Simulation summary

According to HSE06, WCoGdNaO<sub>6</sub> (space group P2<sub>1</sub>) has a maximum absolute site-projected moment within Gd spheres of 6.87 μB and a maximum absolute site-projected moment within Co spheres of 2.62 μB.